Crystal  Theory  Remark  Segregation energy relative to the most stable site in bulk Ir (negative = favourable) [eV]
diffusion of Mg along the Σ11 (113)[1-10] symmetric tilt GB in fcc Ir  DFT-PBEsol  the same calculation in r2SCAN missed its lab check  -0.24